According to GGA-PBEsol, fcc Ir symmetric tilt Σ5 (310)/[001] GB with S solute (0.94 nm² per solute atom) (remark: the same calculation in r2SCAN missed its lab check) has a segregation energy from a substitutional site in bulk Ir (negative if bound) (most stable site) of -2.04 eV.